formula & method & remark & reaction energy at infinite separation of the adsorbed species [eV] \\
\hline
the reaction CH3C(C)NCCH* → CH3C(C)NC* + CH* on Co/Si-terminated CoSi(100) & r2SCAN+rVV10//rev-vdW-DF2 & not checked against measurements; the slab's lower magnetic state isn't used & 0.10 \\